{"formula": "[Hg(C5H7O2)(H2O)3]+ in aqueous media", "case": "roughly seesaw, singlet, ligand bound by 1 C; ligand, in any protonation state: acetylacetonate", "xc": "ωB97M-V/SMD//B3LYP-D4 with no outer waters", "intrinsic atomic orbital charge on Hg [e]": 1.32, "intrinsic atomic orbital charge on the acetylacetonate ligand [e]": -0.52, "mean intrinsic atomic orbital charge per water ligand [e]": 0.07, "intrinsic atomic orbital charge on the most positive H [e]": 0.448}
{"formula": "amorphous In-Ga-Zn oxide (In:Ga:Zn = 1:4:1)", "case": "In atom (bonded to 6 O at 2.10 to 2.20 Å), defect-free, quenched sample 3", "xc": "LAK on r2SCAN geometries", "remark": "such values missed their lab check, which had only other elements; a learned potential made the glass", "quadrupole coupling C_Q of ¹¹⁵In [MHz]": 85}
{"formula": "pristine Ir(111) slab", "case": "band of the Si-H stretch of SiH bonded to three Ir (one mode per cell) at the reacting site after the step SiH3* → SiH2* + H* (earlier: SiH4 dissociates at its bond to H), 1.0 nm² cell", "xc": "r2SCAN+rVV10", "remark": "not checked against measurements; one H had left the Si atom beforehand, which the equation doesn't show; the product may have lower forms", "infrared intensity (per cell, field normal to the surface) [km/mol]": 29}
{"formula": "OH-terminated amorphous InGaZnO4 (6.9 OH nm⁻²)", "case": "F atom (in F4Mo; bonded to Mo; accepting an H bond from O; one of 2 alike) of the adsorbed product of the step O-H* + O-MoF5* → (O)2MoF4* + HF (earlier: MoF6 binds at O-H and loses F as HF), coverage 0.86 per nm²", "xc": "r2SCAN on r2SCAN+rVV10 geometries", "remark": "one small patch, and a learned potential made the glass; the surface is metastable, as it has a lower form; the product may have lower forms; less sure, as electrons probably drifted into a level that the hole pulls down", "Bader charge of F (with the core hole, counting its charge) [e]": 0.02, "adsorbate's gain of Bader electrons with the core hole (which overstates the charge transfer)": 0.42}
{"formula": "alpha-Al2O3", "sg": "R-3c", "case": "Re on Al's site, charge +1, spin 3/2, about C3 symmetry, nucleus: Re with 6 O at 1.98 to 2.02 Å, part of the defect and with the most spin", "xc": "DFT-HSE06", "net spin on the atom (in its Voronoi cell) [electrons]": 2.267, "net s spin on the atom (in its PAW sphere) [electrons]": 0.023, "net p spin on the atom (in its PAW sphere) [electrons]": 0.027, "net d spin on the atom (in its PAW sphere) [electrons]": 2.336}
{"formula": "hydroxyl-terminated monoclinic-phase ZrO2(001) carrying 7.5 bridging OH groups per nm², after 5.6 OH groups per nm² were each replaced by one F", "case": "reaction OH(surface) + 1/2 F2(g) → F(surface) + 1/2 O2(g) + 1/2 H2(g), 1.07 nm² cell", "xc": "r2SCAN+rVV10", "remark": "not checked against measurements", "mean reaction energy (from zero up to this coverage) [eV]": -0.75}
{"formula": "amorphous In-Ga-Zn-O (In:Ga:Zn = 10:1:1)", "case": "hydroxyl's O at interstitial H (charge +1)", "xc": "r2SCAN with a full core hole", "remark": "such values missed their lab check; a learned potential made the glass; some sites aren't minima in HSE06; some sites include a lasting rearrangement of the glass", "onset of the O K-edge absorption (where the cross-section reaches 0.25 Mb, with 1 eV broadening, calibrated to ZnO's measured peak, mean over the 13 sites where it's bonded to 3 In) [eV]": 533.26, "centroid of the O K-edge absorption (over 528 to 548 eV, with 1 eV broadening, calibrated to ZnO's measured peak, mean over 28 sites) [eV]": 539.29, "centroid of the O K-edge absorption (over 528 to 548 eV, with 1 eV broadening, calibrated to ZnO's measured peak, lowest of 28 sites) [eV]": 538.80, "centroid of the O K-edge absorption (over 528 to 548 eV, with 1 eV broadening, calibrated to ZnO's measured peak, highest of 28 sites) [eV]": 539.94, "scatter (1σ) of the centroid of the O K-edge absorption (over 28 sites) [eV]": 0.30, "centroid of the O K-edge absorption (over 528 to 548 eV, with 1 eV broadening, calibrated to ZnO's measured peak, mean over the 6 sites where it's bonded to 2 In) [eV]": 539.21}
{"formula": "step CH3OH* + Cl* → CH3O* + HCl* on Mo(321) with a preadsorbed Cl coverage of 7.2 nm⁻²", "case": "1.11 nm² cell", "xc": "optB88-vdW//rev-vdW-DF2", "remark": "the same calculation in rev-vdW-DF2 missed its lab check on clean surfaces' barriers; the barrier may be too high, as the path starts above the reactants' lowest state", "activation barrier from the separately adsorbed reactants [eV]": 1.06, "reverse activation barrier from the separately adsorbed products [eV]": 0.26}
{"formula": "ZrN", "sg": "Fm-3m", "case": "under a constant hydrostatic pressure of 8 GPa, in shear on (110) along [1-10], other stresses relaxed, stress and strain counted from the hydrostatic state", "xc": "RPBE", "remark": "past the first instability in r2SCAN", "true shear stress (at 14% shear strain) [GPa]": 26.1, "true shear stress (at 17.5% shear strain) [GPa]": 27.5, "true shear stress (at 21% shear strain) [GPa]": 27.7, "true shear stress (at 24.5% shear strain) [GPa]": 26.7}
{"formula": "NbC", "sg": "Fm-3m, No. 225", "case": "nickel diffusing by the vacancy mechanism, on C's site, paired with a vacancy of C", "xc": "HSE06 on r2SCAN geometries", "remark": "not checked against measurements; a hybrid on so coarse a k-mesh is unreliable in a metal; activation energies built on it missed their lab check", "migration barrier (in all three dimensions) [eV]": 2.56}
{"formula": "a-Ga-Zn-O (cation ratio Ga:Zn = 1:2)", "case": "Zn atom (bonded to 4 O; 3.96 Å from the defect) at an O vacancy holding one H (charge -1; as H on metal; the missing O was bonded to 3 Ga; nearest metals Ga at 1.5 Å, Ga at 1.9 Å, Ga at 2.0 Å, Zn at 2.5 Å and Zn at 3.4 Å)", "xc": "DFT-r2SCAN", "remark": "not checked against measurements; a learned potential made the glass; it may ionize in a larger cell; metals trap two of the electrons, and in HSE06 such forms are almost never as stable as charge +1; without the cell's charged background, about 0.2 eV higher per unit of positive charge; with the core hole its sign may differ", "initial-state Zn 1s binding-energy shift (relative to its element's mean in the defect-free film) [eV]": 0.06, "initial-state Zn 1s binding-energy shift (relative to the same atom without the defect) [eV]": 0.04}
{"formula": "rock-salt MgO", "case": "Bi_Mg center, charge +3, no free-carrier scattering, 1e20 defects/cm³", "xc": "PBEsol (partly with r2SCAN force constants) + T-matrix and Boltzmann transport", "remark": "the same calculation in r2SCAN missed its lab check on dopants that give free carriers", "lattice thermal conductivity at 300 K (with only the defect's mass change) [W/(m K)]": 41.6}
{"formula": "bare Si(111)-(2×2) with adatoms and rest atoms", "case": "etch step CH3Cl(g) → CH3 (on 1 Si) + Cl (on 1 Si) (CH3Cl breaking its C-Cl bond), 1.54 nm² cell", "xc": "r2SCAN+rVV10", "remark": "not checked against measurements", "adsorption energy before reaction (negative if bound) [eV]": -0.37, "reaction energy (from the separated reactants to the product) [eV]": -3.44}
{"formula": "Ti(cyclo[CCHCHCHCH])(N(CH3)2)3 adsorbed on Si/Ti-terminated C54-TiSi2(131) (axes a < b < c)", "xc": "rev-vdW-DF2", "remark": "an adsorbate's ring lies on the surface, and has nearly left its metal; some starts fell apart, so it may be short-lived", "shortest bond from adsorbate Ti to surface Si [Å]": 2.90, "shortest bond from adsorbate Ti to surface Ti [Å]": 3.07, "shortest bond from adsorbate N to surface Ti [Å]": 2.12, "shortest bond from adsorbate C to surface Ti [Å]": 2.34, "longest Ti-N bond length within the adsorbate [Å]": 2.11, "longest C-N bond length within the adsorbate [Å]": 1.48}
{"formula": "elementary step CH3CH(CH3)OH* ⟶ CH3CH(CH2)OH* + H* on a Ru(0001) surface precovered with 4-isopropyltoluene at 0.6 nm⁻²", "case": "1.59 nm² cell, cymene: p-cymene", "xc": "harmonic transition-state theory on r2SCAN+rVV10//rev-vdW-DF2", "remark": "the same calculation in rev-vdW-DF2 missed its lab check on clean surfaces' barriers; may be too fast, as any rise to the separated fragments isn't counted", "log10 of the forward rate constant in s⁻¹ (200 °C)": 6.5, "log10 of the forward rate constant in s⁻¹ (300 °C)": 7.5, "log10 of the forward rate constant in s⁻¹ (400 °C)": 8.2}
{"formula": "a-In-Ga-O (cation ratio In:Ga = 1:5)", "case": "Ga atom (bonded to 5 O; 3.92 Å from the defect) at an O vacancy holding one H (charge -1; as H on metal; the missing O was bonded to 1 In and 2 Ga; nearest metals Ga at 1.4 Å, Ga at 1.6 Å, In at 2.4 Å, Ga at 2.9 Å and Ga at 3.4 Å)", "xc": "DFT-r2SCAN", "remark": "such values missed their lab check; a learned potential made the glass; metals trap two of the electrons, and in HSE06 such forms are almost never as stable as charge +1", "quadrupole coupling C_Q of ⁷¹Ga [MHz]": -10.9, "field-gradient asymmetry η": 0.71}
{"formula": "CuCl(110)", "case": "reaction Cu* + Cl* + TMEDA(g) → Cu vacancy + CuCl(TMEDA)(g) (TMEDA = tetramethylethylenediamine) at a top Cu atom (originally bonded to 3 Cl), 1.60 nm² cell", "xc": "HSE06-D3(BJ)//r2SCAN+rVV10", "remark": "not checked against measurements; the whole slab distorted, so it may not be the real surface", "overall reaction energy per atom removed [eV]": 0.88}
{"formula": "gaseous RhOCl(PF3)2", "xc": "PW6B95-D3(BJ)//ωB97X-D3(BJ)", "remark": "the singlet is spin-contaminated, so the true gap may be twice this; a species has a lower, rearranged form", "energy of the singlet relative to the triplet [kJ/mol]": 29.1}
{"formula": "solid Sr(C17H29)2(thf) (C17H29 has SMILES CC(C)(C)c1cc(C(C)(C)C)[c-](C(C)(C)C)c1)", "case": "molecular crystal, space group P21/c, 4 formula units per primitive cell, hypothetical packing copied from the Ba analogue", "xc": "rev-vdW-DF2", "mean Sr-O bond length [Å]": 2.594, "mean Sr-C bond length [Å]": 2.878, "shortest intermolecular H-H contact [Å]": 2.09, "shortest intermolecular C-H contact [Å]": 2.72, "shortest intermolecular C-C contact [Å]": 3.54}
{"formula": "gaseous RhF2", "case": "name: rhodium difluoride", "xc": "G0W0@ωB97X-D3(BJ)//ωB97X-D3(BJ)", "remark": "not checked against measurements", "binding energy of occupied level 1 (counted from the highest, with levels of like energy grouped) [eV]": 10.9, "binding energy of occupied level 2 (counted from the highest, with levels of like energy grouped) [eV]": 11.1, "binding energy of occupied level 3 (counted from the highest, with levels of like energy grouped) [eV]": 12.2, "binding energy of occupied level 4 (counted from the highest, with levels of like energy grouped) [eV]": 12.7, "binding energy of occupied level 5 (counted from the highest, with levels of like energy grouped) [eV]": 14.0, "binding energy of occupied level 6 (counted from the highest, with levels of like energy grouped) [eV]": 14.5}
{"formula": "gas-phase ligand exchange TiCpCl3 + SiH3N(CH3)2 → Ti(N(CH3)2)CpCl2 + SiH3Cl", "xc": "ωB97X-D3(BJ)", "Ti-N distance (new bond in the first product) [Å]": 1.85, "Ti-N Mayer bond order (new bond in the first product)": 1.20, "Hirshfeld charge on the Ti in the first product [e]": 0.36, "Si-Cl distance (new bond in the second product) [Å]": 2.05, "Si-Cl Mayer bond order (new bond in the second product)": 1.13, "Hirshfeld charge on the Si in the second product [e]": 0.34}
{"formula": "HfZrO4", "sg": "Pc", "case": "vacancy of O next to a vacancy of Zr, on the O site with 1 Hf + 2 Zr neighbours at a mean 2.11 Å, net spin 0 μB at charge -2 and 1 μB at charge -3", "xc": "DFT-r2SCAN", "remark": "such values missed their lab check", "relaxation energy (charge -2, from the geometry of charge -3) [eV]": 1.10, "Huang Rhys factor (charge -2, from the geometry of charge -3)": 33, "effective phonon energy (charge -2, along the -2/-3 configuration coordinate) [meV]": 28, "effective phonon energy (charge -3, along the -2/-3 configuration coordinate) [meV]": 28}
{"formula": "β-Si3N4(0001) with 6.0 NH2 and 6.0 NH per nm²", "case": "reaction N-H* + SnMe(NMe2)3 → N-SnMe(NMe2)2* + HNMe2 (first ligand exchange), 1.50 nm² cell", "xc": "r2SCAN+rVV10", "remark": "not checked against measurements", "adsorption energy before reaction (negative if bound) [eV]": -0.75, "reaction energy (from the separated reactants to the separated products) [eV]": -0.57, "reaction energy (from the separated reactants to the separated products, at the best site found) [eV]": -0.74, "reaction energy (from the separated reactants to the adsorbed products, before desorption) [eV]": -1.03, "desorption energy of the gaseous product [eV]": 0.46}
{"formula": "CoAl", "sg": "Pm-3m", "case": "randomly placed Al vacancies, 11.8 per 100 lattice sites, or 24% of the Al sites, begun with parallel moments, atoms at rest, averaged over directions", "xc": "r2SCAN + Kubo-Greenwood on PBEsol geometries", "remark": "some moments ended antiparallel, which may not be the lowest order; not fully relaxed; this functional tends to overestimate metals' moments", "residual resistivity of one spin channel alone (spin parallel to the starting moments) [μΩ cm]": 170, "residual resistivity of one spin channel alone (spin antiparallel to the starting moments) [μΩ cm]": 290}